Calculated properties

- ZrCuGa (space group Pnma): HISS calculated bandgap energy 0.0 eV
- Ta5W4Ru, (110)-cut slab, thickness ≈ 9 Å, Co substituted for the outermost Ru: HSE06 calculated bandgap energy 0.0 eV
- Ca2Cr3O8 (space group C2/m), (1 1 0) face, 5.1 Å thick layer: PBEsol+SOC calculated bandgap energy 0.0 eV
- IrRh2In3 (space group Cmmm), (0 1 0) face, 19.7 Å thick layer: r²SCAN calculated bandgap energy 0.0 eV
- YTiF6 (space group Fm-3m), (0 0 1) face, 8.2 Å thick layer: HSE06 calculated bandgap energy 3.5 eV
- Cd6Se5Te (space group P31m), (10-10) face, 13.1 Å thick layer: HSE06 calculated bandgap energy 2.1 eV
- Pb4SnSSe4 (space group C2/m): HSE06 calculated bandgap energy 0.5 eV
- Pb2Sn2S3Se (space group R-3m), (10-10) face, 3.6 Å thick layer: LDA calculated bandgap energy 0.3 eV
- orthorhombic silver indium selenide, (1 0 0) face, 14.6 Å thick layer: HSE06 calculated bandgap energy 1.5 eV; vs expt.: bulk AgInSe2 (chalcopyrite, I-42d): band gap 1.24 eV
- Ca3CuIn3Si2 (space group P-62m), (10-10) surface, 12.5 Å film: HSE06 calculated bandgap energy 0.0 eV
- HfTi4C5 (space group C2/m), (1 1 0) face, 8.8 Å thick layer: HSE06 calculated bandgap energy 0.0 eV
- NbPo2H (space group R3m): HSE06+D3 calculated bandgap energy 1.0 eV